Calculated properties

- epsilon1-Cu$_{3}$Ge, (001) surface plane: PET-MAD, on structures that it relaxed and DFT didn't (remark: on (001), next to Cu) barrier to splitting adsorbed H2S by a learned potential, which relaxed the structures 0.47 eV, transition-state energy for splitting H2S by a learned potential, which relaxed the structures -0.05 eV
- AlCu$_{7}$ [#225], (111) surface plane: PET-MAD, on structures that it relaxed and DFT didn't (remark: on the Cu side of (111), nearest to Cu) barrier to splitting adsorbed H2S by a learned potential, which relaxed the structures 0.18 eV, transition-state energy for splitting H2S by a learned potential, which relaxed the structures -0.32 eV, energy of H2S's fragments side by side by a learned potential, which relaxed the structures -1.34 eV